r2SCAN+rVV10 predicts that interstitial N in BiSbTe3 in P2/m (an ordered alloy) has a distance from the N atom to its nearest neighbour, Sb (charge -1) of 2.07 Å.